Calculated properties

| crystal | symmetry | theory | 450 nm reflectance [%] | 550 nm reflectance [%] | 633 nm reflectance [%] | 650 nm reflectance [%] |
|---|---|---|---|---|---|---|
| tetragonal TiGeTe | P4/nmm | r²SCAN+rVV10 | 46 | 45 | 46 | 47 |
| Ba2Pt4InGa3 | P-4m2 | r²SCAN | 41 | 60 | 65 | 65 |
| La3Co2 | R-3c | r²SCAN | 60 | 61 | 57 | 58 |
| hexagonal Cu5Ga | P-62m | r²SCAN | 59 | 75 | 84 | 85 |